r2SCAN run on rhombohedral palladium telluride Pd₃Te₄ (R-3m) (remark: doubtful: two programs disagree under PBEsol) finished: ΔH_f = -0.34 eV/atom
LDA run on tetragonal intermetallic CsRb₂In₉ (I-4m2) (remark: doubtful: it includes the strain energy of another functional's geometry) finished: ΔH_f = -0.20 eV/atom
HSE06 run on trigonal intermetallic ZrTi₂Re₈Al (P3m1) (remark: doubtful: it includes the strain energy of another functional's geometry) finished: ΔH_f = -0.28 eV/atom
r2SCAN run on rhombohedral lithium iridium chloride Li₂IrCl₆ (R-3), free-standing 2D crystal, 1-layer slab (remark: doubtful: it includes the strain energy of another functional's geometry) finished: ΔH_f = -1.27 eV/atom
PBEsol run on orthorhombic cesium rubidium palladium hydride CsRbPdH₂ (Cmcm) finished: ΔH_f = -0.23 eV/atom
PBEsol run on monoclinic intermetallic Sr₂Pt₂Sn (C2/c) finished: ΔH_f = -0.87 eV/atom
HSE06 run on tetragonal intermetallic SrCa₃Mg₄ (P4/mmm) (remark: doubtful: it includes the strain energy of another functional's geometry) finished: ΔH_f = -0.06 eV/atom
rVV10 run on monoclinic Sn₂Ge₂S₃Se₅ (Pm), free-standing 2D crystal, 1-layer slab finished: ΔH_f = -0.15 eV/atom